DFT results

Q: What does HSE give for O at an interstitial site near the interface between (1-100)-oriented 4H-SiC and its SiO2 overlayer (interface 2, 4.7 Å into a-SiO2, charge 0: bonded to 1 O + 1 Si, charge -2: bonded to 2 Si) (remark: one site in one model)?
A: The net spin magnetic moment in charge state -1 is 1 Bohr magnetons, the shortest interatomic distance from the O atom to a bonded neighbour, Si, charge state -1 is 1.661 Å, the partial charge of the oxygen atom from intrinsic atomic orbitals, charge state -1 is -0.58 e and the largest Hirshfeld atomic magnetic moment, on O, in charge state -1 is 0.79 Bohr magnetons.

Q: What does HSE give for O_i close to the Si(001)–HfSiO4 boundary (7.8 Å into the Si from interface 2, the lower (001) face of Si against HfSiO4, bonded to 2 Si at charge 0) (remark: one site in one model)?
A: The net spin magnetic moment in charge state 0 is 0.00 Bohr magnetons, the shortest interatomic distance from the O atom to a bonded neighbour, Si, charge state 0 is 1.610 Å and the partial charge of the oxygen atom from intrinsic atomic orbitals, charge state 0 is -0.92 e.